Formula  Space group  System  Functional  Remark  Result
Zn3Zr  Pm-3m  -  optB88-vdW  -  density of states within about 0.4 eV of the Fermi level 0.660 states/eV per atom
AlAs4S16Sc3  I-4  -  r2SCAN meta-GGA  -  formation energy -0.72 eV per atom
Hf2Te6Ti  C2/m  freestanding sheet, 2 monolayers  optPBE-vdW  -  work function 5.01 eV
C4Ta3Zr  I4/mmm  Va_Ta^{×} (site 2 of 2), 32 atoms/cell  HSE06 hybrid DFT  -  density of states within about 0.4 eV of the Fermi level 0.187 states/eV per atom
NaO  P-6m2  -  optB88-vdW  -  calculated band gap 1.47 eV
Nb5PSi2  Fmmm  Va_Nb^{×} (4-fold site), 32 atoms/cell  HSE06 hybrid DFT  -  density of states within about 0.4 eV of the Fermi level 0.353 states/eV per atom
zinc diarsenide (001)  P2_1/c  t_film = 3.9 Å  optB88-vdW  doubtful: it includes the strain energy of another functional's geometry  surface energy 0.56 J/m²
CrFe4Ir  F-43m  Co_Ir, sublattice concentration 1/4  r2SCAN meta-GGA  -  substitution energy 0.81 eV
FeIr3Zn2  Cmmm  (010) surface, 12.7 Å film  r2SCAN meta-GGA  -  surface energy 2.38 J/m²
Au2CNV4 (10-10)  P-3m1  t_film = 10.1 Å  PET-OMat-S (machine-learned potential)  -  surface energy 2.18 J/m²
Ir2Si (100)  Pnma  t_film = 13.1 Å  HSEsol  doubtful: it includes the strain energy of another functional's geometry  surface energy 2.98 J/m²
Hf2Pd9V  P4/mmm  Pd_Hf^{×}, 24 atoms/cell  vdW-DF  -  density of states within about 0.4 eV of the Fermi level 0.566 states/eV per atom; spin polarisation near the Fermi level 35.33 %; net spin moment of the cell 1.93 μB; largest spin moment on one atom 1.287 μB
AsAuC2Ti4  P-6m2  -  r2SCAN meta-GGA  -  density of states within about 0.2 eV of the Fermi level 0.675 states/eV per atom
GaInSeTe  P6_3mc  freestanding sheet, 3 monolayers  rVV10  -  cleavage energy 0.34 J/m²
Ta6Nb2CN3  P2/m  Sb substituting for Nb, 1 in 4  r2SCAN meta-GGA  -  substitution energy 4.09 eV
CaO4Y2  Fd-3m  -  HSE06 hybrid DFT  -  longitudinal speed of sound in a polycrystal 6.678 km/s; transverse speed of sound in a polycrystal 3.495 km/s; elastic Debye temperature 464.5 K